{"compound": "bare TiN(100) slab", "system": "reaction NiCp2 → C10H9Ni* + H* (by C-H scission, with the H going to the surface's N; NiCp2 = bis(cyclopentadienyl)nickel), cell footprint 1.16 nm²", "method": "r²SCAN+rVV10", "Bader charge on the reacting Ti atom in the transition state [e]": 1.88, "Bader charge on the reacting N atom in the transition state [e]": -1.72, "Bader charge on the reacting C atom in the transition state [e]": -0.52, "Bader charge on the reacting H atom in the transition state [e]": 0.29}
{"compound": "OH-terminated amorphous HfO2 (6.7 OH nm⁻²)", "system": "reaction O-H* + HfCp(NMe2)3 → O-Hf(C5H5)(NMe2)2* + HNMe2 (HfCp(NMe2)3 = (cyclopentadienyl)tris(dimethylamido)hafnium) at a full inhibitor layer of 1,2,4-triazole (bound by triazole + OH* → C2H2N3* + H2O; 4.2 per nm²), cell footprint 1.19 nm²", "method": "ωB97M-V//r²SCAN+rVV10", "remark": "not checked against measurements; a surface atom is drawn up, over an unknown barrier; from a constrained structure, not a true saddle; one patch of a glass that a learned potential made", "transition-state level, with the zero of energy at the separated reactants [eV]": 1.50, "activation barrier relative to the adsorbed state [eV]": 2.65, "TS energy on the inhibited surface relative to that on the uninhibited surface, each at its best site [eV]": 3.31}
{"compound": "bare Mo(110)", "system": "reaction MoF6 → MoF4* + F* + F* at a full inhibitor layer of butylphosphonic acid (bound by BuPO3H2 → PC4H10O3* + ½ H2; 5.9 per nm²), 1.54 nm² cell, gas at 10 Pa", "method": "transition-state theory on r²SCAN+rVV10", "remark": "not checked against measurements; a higher saddle may lie on the way; an inhibitor lifts off the surface, over an unknown barrier; each molecule is taken to wait as the bound ion; from a constrained structure, not a true saddle; includes a rearrangement of the surface; the adsorbed precursor is ionized, so this holds only at about one per cell; the inhibitors move aside, over an unknown barrier; the product can fall back, so it assumes a further step that takes 1 s; the top may be a constrained point on the way into the layer; with estimated vibrations", "log10 of the net rate per site in s⁻¹ at 250 °C, ignoring competing reactions": -23.1, "log10 of the net rate per site in s⁻¹ at 400 °C, ignoring competing reactions": -19.1, "log10 of the net rate per site in s⁻¹ at 550 °C, ignoring competing reactions": -17.8}
{"compound": "bare Ru(0001)", "system": "reaction [C5H14NSi]* + RuCpEt(CO)2 → Et* + [C5H14NSi]Ru(C5H5)(CO)2* (RuCpEt(CO)2 = dicarbonyl(cyclopentadienyl)(ethyl)ruthenium) at a full inhibitor layer of (dimethylamino)trimethylsilane (bound by SiMe3(NMe2) → SiC5H14N* + ½ H2; 1.9 per nm²), 1.57 nm² cell, gas at 10 Pa", "method": "transition-state theory on rev-vdW-DF2//r²SCAN+rVV10", "remark": "not checked against measurements; from a constrained structure, not a true saddle; the final products' energy is unknown; with estimated vibrations", "log10 of the net rate per site in s⁻¹ at 150 °C, ignoring competing reactions": -38.1, "log10 of the net rate per site in s⁻¹ at 250 °C, ignoring competing reactions": -31.4, "log10 of the net rate per site in s⁻¹ at 350 °C, ignoring competing reactions": -26.8}
{"compound": "clean (110) surface of tungsten", "system": "HfCl4 adsorbed on a full inhibitor layer of pinacolborane (bound by HBpin → BC6H12O2* + ½ H2; 2.7 per nm²), less one molecule per cell,, cell footprint 1.48 nm²", "method": "rev-vdW-DF2//r²SCAN+rVV10", "remark": "not checked against measurements; the inhibitors move aside, over an unknown barrier", "adsorption energy for molecular (undissociated) adsorption, negative if favorable [eV]": -2.70}
{"compound": "bare Cu(111)", "system": "reaction C8H20NSi* → CH2* + C7H18NSi* at a full inhibitor layer of butyl(dimethylamino)dimethylsilane (bound by SiMe2(nBu)(NMe2) → SiC8H20N* + ½ H2; 1.3 per nm²), 1.48 nm² cell", "method": "rev-vdW-DF2//r²SCAN+rVV10", "remark": "r2SCAN+rVV10 missed its lab check on layers' densities and losses; an unconfirmed saddle; other bonds change too; the saddle may be that of another motion", "activation energy E_a [eV]": 1.56}
{"compound": "α-cristobalite SiO2(101) with 4.9 single silanols per nm²", "system": "tricarbonyl(trimethylenemethane)ruthenium adsorbed, 1.63 nm² cell", "method": "transition-state theory on r²SCAN+rVV10", "remark": "not checked against measurements", "Arrhenius E_a for molecular desorption at 250 °C [eV]": 0.48, "log10(A_des / s⁻¹) for molecular desorption at 250 °C": 16.7, "150 °C rate constant for desorption as the intact molecule, as log10(k/s⁻¹)": 11.0, "250 °C rate constant for desorption as the intact molecule, as log10(k/s⁻¹)": 12.1, "350 °C rate constant for desorption as the intact molecule, as log10(k/s⁻¹)": 12.8}
{"compound": "OH-terminated amorphous Al2O3 (7.2 OH nm⁻²)", "system": "reaction Mo(CO)6 → Mo(CO)5* + CO at a full inhibitor layer of octylphosphonic acid (bound by OctPO3H2 → OctPO3H2*; 4.5 per nm²), 1.11 nm² slab cell, gas phase at 10 Pa", "method": "transition-state theory on r²SCAN+rVV10", "remark": "not checked against measurements; a structure isn't fully relaxed; from a constrained structure, not a true saddle; one patch of a glass that a learned potential made; the reference layer relaxed to a lower form; the slab has a lower form; with estimated vibrations", "log10(A / s⁻¹) for the reaction from the adsorbed state at 250 °C": 12.3, "log10 of the forward rate constant from the adsorbed state (s⁻¹) at 250 °C": -50.8}
{"compound": "amorphous WO3 with 4.1 OH per nm² (a model of tungsten's native oxide), carrying the product of MoF6 → MoF5* + F*", "system": "reaction MoF5* + H2 → MoHF4* + HF, 1.46 nm² slab cell, gas phase at 10 Pa", "method": "transition-state theory on r²SCAN+rVV10", "remark": "not checked against measurements; a higher saddle may lie on the way; an unconfirmed saddle; one patch of a glass that a learned potential made; the precursor's own reaction is doubtful", "Arrhenius activation energy of the reaction from the adsorbed state at 250 °C [eV]": 1.59, "log10(A / s⁻¹) for the reaction from the adsorbed state at 250 °C": 10.6, "log10 of the forward rate constant from the adsorbed state (s⁻¹) at 250 °C": -4.8, "log10 of the reactive sticking probability at 250 °C": -17.9}
{"compound": "Cu2O(100) with 5.6 bridging OH per nm² (a model of copper's native oxide), carrying the product of MoCp2H2 → MoH(C5H5)2* + H*", "system": "H2 adsorbed, cell footprint 1.43 nm²", "method": "transition-state theory on rev-vdW-DF2//r²SCAN+rVV10", "remark": "not checked against measurements", "150 °C rate constant for desorption as the intact molecule, as log10(k/s⁻¹)": 12.4, "250 °C rate constant for desorption as the intact molecule, as log10(k/s⁻¹)": 12.4, "350 °C rate constant for desorption as the intact molecule, as log10(k/s⁻¹)": 12.4, "450 °C rate constant for desorption as the intact molecule, as log10(k/s⁻¹)": 12.4}
{"compound": "(0001) surface of wurtzite CoO bearing 5.7 bridging OH groups per square nanometre, representing cobalt native oxide", "system": "reaction O-[C6H11]* + Ru(EtCp)2 → O-Ru(EtCp)* + [C6H11]EtCp (Ru(EtCp)2 = bis(ethylcyclopentadienyl)ruthenium) at a full inhibitor layer of 3-hexyne (bound by hexyne + H* → C6H11*; 2.8 per nm²), 1.40 nm² slab cell, gas phase at 10 Pa", "method": "transition-state theory on rev-vdW-DF2//r²SCAN+rVV10", "remark": "not checked against measurements; from a constrained structure, not a true saddle; the final products' energy is unknown; this method nearly closes the oxide's gap; with estimated vibrations", "log10 of the net rate per site in s⁻¹ at 150 °C, ignoring competing reactions": -69.8, "log10 of the net rate per site in s⁻¹ at 250 °C, ignoring competing reactions": -56.6, "log10 of the net rate per site in s⁻¹ at 350 °C, ignoring competing reactions": -47.7}
{"compound": "2×1 reconstruction of Si(100) with one NH2 and one H coadsorbed on each dimer and NH2 at the same end of every dimer in a row", "system": "MoO2Cl2 adsorbed on a full inhibitor layer of butanethiol (bound by BuSH + NH2* → C4H9S* + NH3; 3.4 per nm²), cell footprint 1.18 nm²", "method": "transition-state theory on HSE06-D3(BJ)//r²SCAN+rVV10", "remark": "not checked against measurements; with estimated vibrations", "250 °C rate constant for desorption as the intact molecule, as log10(k/s⁻¹)": 12.9}